Calculations on Ge on Zr's site next to Ti on Zr's site in monoclinic ZrO2 (space group P21/c) (charge +1, spin 1/2, about C1 symmetry, nucleus: O with 3 Zr at 2.12 to 2.22 Å and 1 Ti at 2.37 Å, 2.51 Å from the atom with the most spin) with r²SCAN on HSE06 geometries (remark: a lower, rearranged state exists) yield a quadrupole coupling eQVzz/h of ¹⁷O of -0.99 MHz and a net spin on the atom (in its Voronoi cell) of 0.022 electrons.